{"formula": "chalcopyrite silver indium ditelluride", "case": "P atom occupying an In lattice site, 1 in 8", "xc": "HSE06", "remark": "doubtful: it includes the strain energy of another functional's geometry", "substitutional energy [eV]": 2.8}
{"formula": "monoclinic K2Li2RhO4", "sg": "C2/m, #12", "xc": "PBEsol+DMFT", "highest long-lived on-site d-electron moment in the paramagnetic (PM) phase [Bohr magnetons]": 0.750, "largest instantaneous d-electron local moment [Bohr magnetons]": 1.414}
{"formula": "monoclinic Co2Ni3Al5", "sg": "C2/m, #12", "xc": "PBEsol", "N(E) within ~0.4 eV of EF [states/eV per atom]": 0.591}
{"formula": "tetragonal ordered Hg0.6Zn0.4Te", "sg": "I-4m2, #119", "case": "(1 0 0) surface, 6.7 Å film", "xc": "HSE06", "calculated minimum direct energy gap [eV]": 1.644}
{"formula": "tetragonal Sr2PdCu3Sn4", "sg": "P-4m2, #115", "case": "neutral Cu vacancy defect (4-fold site), 30-atom cell, from the pure elements", "xc": "PET-OMat-S (machine-learned potential)", "defect formation enthalpy ΔHf [eV]": 0.5}
{"formula": "trigonal MgCd2ZnSe4", "sg": "P3m1, #156", "case": "(11-20) surface, 8.4 Å film", "xc": "PBEsol", "surface energy [J m⁻²]": 0.3}
{"formula": "tetragonal YAlN2", "sg": "P-4m2, #115", "case": "neutral antisite Al on the Y sublattice, 32-atom cell, from the pure elements", "xc": "HSE06", "defect formation enthalpy ΔHf [eV]": 0.0}
{"formula": "tetragonal IrRh8", "sg": "I4/mmm, #139", "xc": "r2SCAN", "lattice constant a [Å]": 8.071, "c [Å]": 3.804}
{"formula": "monoclinic HfZr5B3N2", "sg": "Cm, #8", "xc": "PET-OMat-S (machine-learned potential)", "E_form [eV atom⁻¹]": -1.0}
{"formula": "orthorhombic ordered Sc0.5In0.5N", "sg": "Pmma, #51", "case": "(1 0 0) surface, 11.3 Å film", "xc": "vdW-DF-cx", "WF [eV]": 3.7}
{"formula": "hexagonal CaPtSn", "sg": "P-62m, #189", "case": "(10-10) surface, 12.7 Å film", "xc": "PBEsol", "N(E) within ~0.2 eV of EF [states/eV per atom]": 0.508}
{"formula": "LaPdGaAl", "sg": "R3m", "case": "(11-20) surface, 6.4 Å film", "xc": "r2SCAN+SOC", "WF [eV]": 3.8}
{"formula": "monoclinic Y5Ir3", "sg": "Cc, #9", "case": "Lu atom occupying an Y lattice site (5-fold site), 1 in 20", "xc": "rev-vdW-DF2", "remark": "doubtful: it includes the strain energy of another functional's geometry", "substitutional energy [eV]": -0.1}
{"formula": "Ru3RhAl4", "sg": "P4/mmm", "case": "(110) surface, 10.5 Å film", "xc": "LDA", "remark": "doubtful: it includes the strain energy of another functional's geometry", "surface energy [J m⁻²]": 2.6}
{"formula": "orthorhombic ordered GaP0.4Sb0.6", "sg": "Imm2, #44", "xc": "PBEsol", "elastic-constant Debye temperature TD [K]": 305.5}
{"formula": "rhombohedral LaYAsSb", "sg": "R3m, #160", "case": "(11-20) surface, 6.5 Å film", "xc": "PBEsol", "WF [eV]": 3.7}